DFT results

Crystal; Space group; System; Method; Remark; Result
H_O (one H on an O site) in amorphous In-Ga-Zn oxide with In:Ga:Zn = 1:3:2; -; averaged over 3 sites surrounded by 3 Ga; HSE06; "a learned potential made the glass; not checked against measurements; the RPA puts such levels lower in energy; some of its traps are shallow in r2SCAN, and may ionise in a larger cell"; "(1+/1-) thermodynamic transition level below the conduction band edge -0.11 eV; +1/-1 defect level depth below the conduction band edge (positive = below E_C), after any hop to a lower-energy site in each charge state -0.26 eV"
atomic C overlayer on the Ni-Si co-terminated (111) face of NiSi; -; lateral cell area: 1.16 nm²; rev-vdW-DF2; "not checked against measurements; lies above a mixture of thinner and denser layers in rev-vdW-DF2"; average formation energy per adsorbate with respect to CH4 and H2 gases, 3.5 adsorbates/nm² 2.07 eV
O vacancy near the interface of HfO2/SiO2 on Si(001); -; in amorphous SiO2, 0.1 Å from interface 1 with the upper Si(001) face, site coordinated by 2 Si; HSE06; "one site in one model; one charge is only metastable; this method missed its lab check; includes rebonding"; "E − E_v of Si for the vertical -1 → 0 transition 0.70 eV; E_relax after vertical transition (-1 → 0) 2.43 eV; ΔQ (0/-1) 8.7 amu^½ Å"
gas-phase ion-pair formation e⁻ + MoCl2(OEt) → MoCl2⁻ + OEt⁺ (rearranged) + e⁻; -; -; r²SCAN-D4//ωB97X-D3(BJ); not checked against measurements; thermochemical threshold at 0 K 7.89 eV
the Σ99 (557)[1-10] symmetric tilt grain boundary in fcc Cu; -; -; PBEsol; "not checked against measurements; a lower structure may exist; the work of separation may be too high; may not be converged; the cut leaves faces that lie above the crystal's plain ones; may depend on the cell's size"; work of separation 3.19 J/m^2
pristine (100) surface of TiN; -; "reaction RuO4 → RuO3* + O* at a full inhibitor layer of CF3COOH (bound by CF3COOH → C2O2F3* + ½ H2; 5.6 per nm²), less one molecule per cell,, slab cell with a surface area of 1.78 nm²"; r²SCAN+rVV10; -; "Bader charge on the reacting Ti atom in the transition state 1.98 e; Bader charge on the reacting Ru atom in the transition state 1.52 e; Bader charge on the reacting O atom in the transition state -0.92 e"
interstitial O in amorphous Ga-Zn-O with an Ga/Zn atomic ratio of 1/5; -; site forming a peroxide in charge state 0, one O bonded to Ga (1.94 Å) and two Zn (2.05 and 2.23 Å), the other to two Zn (1.97 and 2.14 Å); r2SCAN; "a learned potential made the glass; not checked against measurements, and a related check on crystals missed; a single hole may be bound too weakly; one site in one model; a lower form of another sort isn't counted"; effective correlation energy U -0.38 eV
bixbyite In2O3; Ia-3; Ca on In's site, charge +1, spin 1, on the In site with 6 O at a mean 2.18 Å, about Ci symmetry, nucleus: O with 4 In at 2.14 to 2.32 Å, 2.68 Å from the atom with the most spin, mean of 2 alike; r²SCAN on HSE06 geometries; a lower, rearranged state exists; "oxygen-17 quadrupole coupling constant (QCC) -2.08 MHz; site spin magnetisation (Voronoi-cell integration) 0.157 electrons"
hydrogen-terminated 4H-SiC(000-1) surface with bilayer-high steps; -; "band of the bend of SiH bonded to three C (4 modes per cell) at the reacting site before the step H* + H* → H2(g) (at two neighbouring atoms of a step's edge (Si-H and Si-H); with very narrow terraces), A_cell = 2.6 nm²"; rev-vdW-DF2; less sure, as it couples to atoms that were held; intensity-weighted mean harmonic frequency 778 1/cm
bare Si(100) p(2×2) surface with tilted dimers; -; "Cl atom (in Cl3Hf; bonded to Hf; one of 3 alike) of the adsorbed product of the step HfCl4 → HfCl3* + Cl*, at a coverage of 0.85/nm²"; r²SCAN on r²SCAN+rVV10 geometries; the product may have lower forms; "Bader atomic charge q(Cl) in the electronic ground state -0.65 e; Bader charge of Cl with the core hole (hole charge included) 0.02 e; Bader electron gain ΔN of the adsorbate in response to core ionization (overestimates the transferred charge) 0.29; max–min spread in initial-state Cl 2p3/2 chemical shifts among like atoms 0.25 eV"
gas-phase dissociative electron attachment e⁻ + Mo(allyl)(CO)2 → Mo(CO)2 + allyl⁻; -; -; ωB97M-V//ωB97X-D3(BJ); "not checked against measurements; a ground state's spin is unsure"; thermochemical threshold at 0 K 2.50 eV
hydroxyl-covered (0001) face of alpha-Al2O3 bearing 15.3 bridged OH groups per square nanometre; -; "C atom (bonded to 2 H, O and C; one of 4 alike) of intact adsorbed Hf(OEt)4, at a coverage of 0.73/nm²"; HSE06 ΔSCF on r²SCAN+rVV10 geometries; its lab check passed, but had no case like this; C 1s core-level binding energy (CLBE, from the surface's pre-adsorption vacuum level, aligned to one measured peak) 290.96 eV
HNEt2 adsorbed on amorphous HfO2 with 6.7 OH per nm²; -; coverage 0.84 per nm², intact; r²SCAN+rVV10; "not checked against measurements; one small patch, and a learned potential made the glass"; ΔE_ads (negative means binding) -1.42 eV
211 MAX phase AlCNb2; -; single-crystalline, (11-20) top surface, I ∥ [1-100], specularity parameter p = 0 at all surfaces; r²SCAN + a Boltzmann size-effect model; "not checked against measurements; its bulk resistivity comes from a calculation that missed its lab check"; "resistivity of a 5 nm wide square wire at 295 K 27.9 micro-ohm cm; resistivity of a 10 nm wide square wire at 295 K 19.9 micro-ohm cm; resistivity of a 20 nm wide square wire at 295 K 15.7 micro-ohm cm"
free-standing ZrO2 slab (parent phase: monoclinic P21/c, orientation: (-101), cation layers: 8); -; uncapped, biaxial strain: -3%; r²SCAN+rVV10; not checked against measurements; "bulk stress σ_xx at the same strain (x along the 5.08 Å in-plane cell edge, tension positive) -7.37 GPa; bulk stress σ_yy at the same strain (y in-plane and perpendicular to the 5.08 Å cell edge, tension positive) -10.80 GPa; σ_12 magnitude for bulk material strained to match the film (axis 1 along the 5.08 Å cell edge, axis 2 in-plane) 0.05 GPa; surface stress f_xx (x along the 5.08 Å cell edge, tensile > 0) 0.93 N/m; in-plane surface stress normal to the 5.08 Å lattice vector (positive = tensile) 5.66 N/m; magnitude of the shear component of the surface stress along the 5.08 Å axis 0.01 N/m"
gas-phase dissociative electron attachment e⁻ + Bi(NMe2)3 → Bi(NMe2)2 + NMe2⁻; -; -; r²SCAN-D4//ωB97X-D3(BJ); not checked against measurements; thermochemical threshold at 0 K 1.32 eV
amorphous La2Si2O7; -; reaction La-O + H2O → La-OH + H-O of one molecule with one La-O bond, at one 2.64 Å bond picked as typical, with the attacked La bonded to 8 O, and the leaving O to 1 Si and 3 La at angles of 94°, 98° and 113° to the bond, in the product; r²SCAN+rVV10; "a learned potential made the glass; other bonds change too; the attacked bond doesn't fully break"; "distance between the attacked La and the leaving O 2.78 Å; distance between the attacked La and the O of the molecule 2.41 Å; distance of the transferred hydrogen atom from the molecule's oxygen atom 3.69 Å; separation between the departing oxygen and the hydrogen being transferred 1.05 Å"
AsB2Ir5Mg2; No. 127; r2SCAN-optimized geometry; LAK; -; "ρ₀λ product along a (constant mean free path approximation) 30.5 ×10⁻¹⁶ Ω m²; ρ₀λ product along c (constant mean free path approximation) 9.31 ×10⁻¹⁶ Ω m²; resistivity times electron mean free path (same λ for all states, from the directional mean of the conductivity) 17.3 ×10⁻¹⁶ Ω m²"
first intermediate in the aqueous cleavage of the Si-Si bond of SiH(SiH3)(OH)-SiH3 (a cluster model of silicon) by water; -; "3 further explicit waters, in pure water, associative path; at this point: adduct"; ωB97M-V/SMD//B3LYP-D4; -; "Si-Si WBO (bond to leaving group) 0.93; IAO partial charge of the central Si 0.79 e; charge of the departing Si atom in the intrinsic atomic orbital basis 0.30 e"
amorphous Si3N4 film surface with NH2 and NH site densities of 4.3 and 4.3 nm⁻², respectively; -; reaction N-H* + RuCp2 → N-Ru(C5H5)* + CpH (RuCp2 = bis(cyclopentadienyl)ruthenium), slab cell with a surface area of 1.16 nm²; optB88-vdW//r²SCAN+rVV10; "not checked against measurements; its edge-sharing tetrahedra may be unusually reactive; one patch of a glass that a learned potential made; the slab has a lower form"; "reaction energy from the separated reactants to the adsorbed products 0.73 eV; reaction energy between isolated reactants and isolated products 1.65 eV; reaction energy for desorption of the gaseous product 0.92 eV"
the reaction SiHF2* → SiF2* + H* on Ru/Si-terminated CsCl-type RuSi(110); -; -; RPBE//rev-vdW-DF2; not checked against measurements; ΔE_r (each adsorbed species calculated separately) 0.20 eV
gaseous Ti(iPr)(OMe)3; -; -; PBE0-D3(BJ); -; "molecular dipole moment 1.58 D; highest occupied molecular orbital (HOMO) energy -6.35 eV; calculated E_LUMO − E_HOMO 5.92 eV; E_ZPVE 569.7 kJ mol⁻¹; standard molar entropy at 298 K 557 J/(mol K); harmonic IR peak position of the most intense band 1205 1/cm"
reaction Al(N(CH3)2)2(EtCp)* → Al(N(CH3)2)2* + (EtCp)* on Al/Co-terminated CoAl(110); -; -; harmonic transition-state theory on r²SCAN+rVV10//rev-vdW-DF2; "the same calculation in rev-vdW-DF2 missed its lab check on barriers; the energy of spin polarization is rev-vdW-DF2's; the slab's lower magnetic state isn't used"; "log10(k_1/s⁻¹), forward step, T = 200 °C 8.3; log10(k_1/s⁻¹), forward step, T = 300 °C 9.3; log10(k_1/s⁻¹), forward step, T = 400 °C 9.9; log10 of the reverse reaction rate per site in s⁻¹ at unit coverages and 300 °C 8.7; common logarithm of the reaction probability per molecule striking the surface from the gas at 300 °C 0.0"
amorphous In-Ga-Zn oxide (In:Ga:Zn = 1:4:1); -; O atom (bonded to 2 Ga and 1 Zn at 1.81 to 1.89 Å), defect-free, quenched sample 1; HSE06 on r²SCAN geometries; "such values missed their lab check; a learned potential made the glass"; ¹⁷O NMR quadrupolar coupling parameter C_Q 5.96 MHz